Computed values

LDA gives the neutral Li vacancy in alpha-lithium aluminium oxide (relative to the pure elements, supercell of 64 atoms) (remark: doubtful: it includes the strain energy of another functional's geometry) a formation energy of 5.40 eV.
MACE-MPA-0 (machine-learned potential) predicts that a neutral Mo-on-Se antisite (site 2 of 3) in WMo3Se3Te5 (space group P3m1) (36-atom cell, from the pure elements) (remark: doubtful: it includes the strain energy of another functional's geometry) has a formation energy of 3.92 eV.
PET-OMAD-S (machine-learned potential) gives a (010)-oriented surface of GaAgSeTe (space group Cm, monoclinic) (5.9 Å thick film) (remark: doubtful: the cells may differ in a second way, such as a distortion that only some of them made, so their differences needn't come from the stated change) a surface energy of 0.56 J/m².
GGA-PBEsol gives Ta2Cr3NbC6 (space group Pmmm) a density of states within about 0.4 eV of the Fermi level of 0.589 states/eV per atom, a spin polarisation near the Fermi level of 37.86 %, a largest spin moment on one atom of 1.958 μB and an energy of mixing from Ta5NbC6 and Cr5NbC6 in the Pmmm structure of 72.29 meV/atom.
GGA-PBEsol predicts that a P dopant on an O site in BiSc2O4Cl (space group P4/mmm, tetragonal) (with 25% phosphorus) (remark: doubtful) has a net spin moment of the cell of 0.500 μB and a largest spin moment on one atom of 0.160 μB.
GGA-PBE predicts that a neutral O interstitial in CoNiSi4 (space group Fddd) (24-atom cell) has a largest shift of a host atom of 0.351 Å.
HSE predicts that a (110)-oriented surface of zinc-blende aluminium nitride (9.3 Å thick film) has an electron affinity of 2.75 eV. In experiments on AlN (wurtzite, P63mc), the electron affinity is 1.9 eV (298 K).
MACE-MPA-0 (machine-learned potential) predicts that SnK2Te3 (space group Cmce, orthorhombic) has a formation energy of -0.72 eV per atom.
LDA predicts that a Br dopant on a S site (next to 3 Hf) in ordered Hf0.5Zr0.5SSe (space group P3m1, trigonal) ((0001)-oriented, in-plane biaxial strain of +2.4%, 1 of 8 sites doped) (remark: doubtful) has a theoretical widest gap near the Fermi level of 0.469 eV.
GGA-PBEsol predicts that Cs2ZrCl6 (space group Fm-3m) has a formation energy of -2.09 eV per atom. When Cs2ZrCl6 (Fm-3m) is measured, the formation enthalpy is -1992 kJ/mol, or -2.294 eV/atom (298 K).
GGA-PBEsol predicts that ordered Zr0.5Ti0.5S2 (space group P2_1/m, monoclinic) has a theoretical band gap of 0.55 eV.
GGA-PBEsol predicts that the neutral P vacancy (site 2 of 5) in Ga6P5As (space group P3m1, trigonal) (relative to the pure elements, supercell of 36 atoms) (remark: doubtful) has a formation energy of 3.32 eV.
LDA gives a two-dimensional (2D) nanosheet of ScSbSe2Te (space group R3m, rhombohedral) (N = 2 layers) (remark: doubtful) an electron affinity of 5.81 eV.
GGA-PBEsol gives a (11-20)-oriented surface of ordered Sn0.25Ge0.75 (space group R3m, rhombohedral) (H-passivated thin film, t = 6.3 Å) an electron affinity of 3.62 eV.
LDA gives the neutral Mg vacancy (site 1 of 2) in Zn2MgO3 (space group R3, rhombohedral) (simulation box of 24 atoms) (remark: doubtful: the moment doesn't fit the electron count, so bands are partly filled on this k-mesh) a net spin moment of the cell of 1.74 μB and a largest spin moment on one atom of 0.279 μB.
MACE-MPA-0 (machine-learned potential) predicts that ordered Sn0.5Ge0.25Si0.25O2 (space group P2/m, monoclinic) has a bulk modulus of 204 GPa.
SevenNet-0 (machine-learned potential) gives a (10-10)-oriented surface of tungsten mononitride (space group P6_3mc, hexagonal) (10.0 Å thick film) a surface energy of 1.17 J/m².
GGA-PBE predicts that the neutral Cu vacancy in Al4CuPt3 (space group R3, rhombohedral) (relative to the pure elements, supercell of 32 atoms) (remark: doubtful: it includes the strain energy of another functional's geometry) has a formation energy of 0.10 eV.
HSE06@PBE gives Cd3Mg3SeTe5 (space group Cm, monoclinic) a theoretical band gap of 2.22 eV.
PBE+D3(BJ) predicts that a two-dimensional (2D) nanosheet of tin(II) oxide (space group Pmn2_1, orthorhombic) (1L) has an ionization energy of 5.39 eV. When SnO (P4/nmm) is measured, the ionisation energy is 4.65 eV (film, p-type, measured in air, photoelectron spectroscopy in air).
SCAN predicts that ordered Sr2Mo0.5W0.5CrO6 (space group I4/mmm, tetragonal) (remark: not the ground state; doubtful) has a magnetic moment of 0.22 μB per atom.
r²SCAN predicts that a (001)-oriented surface of rock-salt zirconium(III) nitride (6.8 Å thick film) (remark: doubtful: it includes the strain energy of another functional's geometry) has a surface energy of 1.50 J/m².
HSE06@PBE predicts that a (001)-oriented surface of anatase hafnium(IV) oxide (10.5 Å thick film) has an electron affinity of 1.64 eV. Experimentally, HfO2 (phase not stated) has an electron affinity of 2.5 eV.
GGA-PBEsol gives AlNb3C2 (space group P6_3/mmc, hexagonal) a density of states within about 0.4 eV of the Fermi level of 0.283 states/eV per atom.